| compound | symmetry | system | functional | remark | result |
|---|---|---|---|---|---|
| dimerized Si(100)-(2×1) surface saturated with one H atom per dimer atom | - | reaction hexyne → C6H10* (in which the surface's Si-Si bond parts; hexyne = 3-hexyne), 1.18 nm² cell | ωB97M-V//r²SCAN+rVV10 | r2SCAN+rVV10 missed its lab check on barriers | reaction barrier from the adsorbed state 2.11 eV; transition-state energy referenced to the reactants at infinite separation 1.66 eV |
| gas-phase reaction Hf(CH3)2Cp2 + cyclo[NHSiH2NHSiH2] → Hf(cyclo[NSiH2NHSiH2])(CH3)Cp2 + CH4 | - | second reactant: a molecular model of a silazane ring of two Si; surface modeled: silicon nitride | r²SCAN-D4//ωB97X-D3(BJ) | not checked against measurements; a structure keeps a stray imaginary mode | H(TS) − H(separated reactants) at 298 K on the singlet (S = 0) surface 37.2 kJ mol⁻¹ |
| HfSiO4 | I41/amd | N on O's site next to interstitial H, charge +1, spin 1/2, about C1 symmetry, nucleus: Si with 3 O at 1.60 to 1.61 Å and 1 N at 1.75 Å, 1.75 Å from the atom with the most spin | PBEsol on HSE06 geometries | this charge is never the stable one | ∫(ρ↑ − ρ↓) dV over the atom's Voronoi cell -0.001 electrons |
| H interstitial near the amorphous HfO2/amorphous InGaZn4O7 interface | - | 1.1 Å into the amorphous HfO2 from interface 1, bonded to 1 O at charge +1, bonded to 1 Hf + 1 Zn at charge -1 | r2SCAN | one site in one model; one charge is only metastable; its depth differs with its charge; the same calculation in HSE06 missed its lab check | +1/-1 CTL referenced to the VBM of amorphous InGaZn4O7 2.33 eV |
| TaF on Al-terminated Al3Ta(110) | - | - | RPBE//rev-vdW-DF2 | the same calculation in rev-vdW-DF2 missed its lab check | reaction energy of formation from solid tantalum, gaseous HF and gaseous H2 -0.24 eV |
| gas-phase dissociative electron attachment e⁻ + ZnMe(StBu) → Zn(StBu)⁻ + CH3 | - | - | r²SCAN-D4//ωB97X-D3(BJ) | not checked against measurements | thermodynamic threshold energy at 0 K 1.34 eV |
| am-Ga2O3 | - | Ga atom (bonded to 5 O; to 4 O without the defect; 3.75 Å from the defect) at interstitial H (charge +1; as a hydroxyl; nearest metals Ga at 2.4 Å, Ga at 2.5 Å, Ga at 2.5 Å, Ga at 2.7 Å and Ga at 2.8 Å) | LAK on r²SCAN geometries | such values missed their lab check; a learned potential made the glass | C_Q(⁷¹Ga) 12.4 MHz |
| bulk InP (F-43m) in which Be substitutes for 6.25% of the In (N_Be = 1.2×10²¹ cm⁻³) | - | periodic array of neutral dopants, at the undoped r2SCAN+rVV10 lattice, no spin-orbit coupling | r2SCAN | not checked against measurements | Fermi velocity relative to that of the undoped band, corrected for supercell zone folding 0.96; retained spectral weight (unfolded band, Fermi surface) 96 %; Be character of the band at the Fermi surface 0.9 %; pre-doping band weight on the replaced atom at EF 1.7 % |
| bare monoclinic HfO2(001) | - | ordered monolayer of the phosphonic acid C18H39O3P (R-PO(OH)2 → RPO3H* + H*, R = octadecyl, H* on a surface anion) | optB88-vdW on rev-vdW-DF2 geometries | this kind of calculation missed its lab check; at one density or more, protons moved, so the layer isn't quite the equation's product; at one density or more, includes a rearrangement of the surface | surface coverage giving the lowest energy per molecule, out of 2.53 and 3.79 2.53 molecules/nm² |
| perovskite CaTiO3 with 1 Ca replaced by La and 1 Ti by Al in a supercell of 8 formula units | - | one quasi-random cell, stress-free, space group P1, pseudocubic axes a ≤ b ≤ c | LDA | not checked against measurements | cell length a 3.765 angstrom; lattice constant b 3.769 angstrom; cell length c 3.775 angstrom; volume per formula unit 53.55 Å³; mean angle subtended at a shared anion by adjacent octahedral cations 155.0 °; maximum lattice angle deviation from 90° 0.8 ° |
| non-crystalline Si3N4 with 4.3 surface NH2 and 4.3 surface NH per square nanometer | - | reaction [C2H3O2]* + Ru(C6H6)(chd) → [C2H3O2]Ru(C6H6)* + chd (Ru(C6H6)(chd) = (benzene)(1,3-cyclohexadiene)ruthenium) at a full inhibitor layer of acetic acid (bound by AcOH + NH2* → C2H3O2* + NH3; 4.3 per nm²), 1.16 nm² cell | rev-vdW-DF2//r²SCAN+rVV10 | not checked against measurements; its edge-sharing tetrahedra may be unusually reactive; one patch of a glass that a learned potential made; the slab has a lower form | E(separated products) − E(separated reactants) 1.51 eV |
| a-InGaZnO4 cooled at a rate of 270 × 10¹² K/s | - | O atom (bonded to 1 In, 1 Ga and 1 Zn; 2.70 Å from the defect) at an O vacancy holding one H (charge +1; as H on metal; the missing O was bonded to 1 In, 1 Ga and 2 Zn; nearest metals Ga at 1.9 Å, Zn at 2.0 Å, In at 2.1 Å, Zn at 2.6 Å and Ga at 3.5 Å) | LAK on r²SCAN geometries | such values missed their lab check; a learned potential made the glass | NQCC C_Q for ¹⁷O 4.22 MHz |